DFT results

Ta3Mo in Immm; r2SCAN; ΔH_f: -0.12 eV/atom
K2PdC2 in P-3m1, No. 164; r2SCAN; net magnetic moment μ: 0.00 μB per atom
Ge2Sb2Se5 in P-3m1, No. 164; r2SCAN+rVV10; bulk elastic modulus: 41 GPa
Ni2TiO4 in Fd-3m, No. 227; r2SCAN; bulk elastic modulus: 200 GPa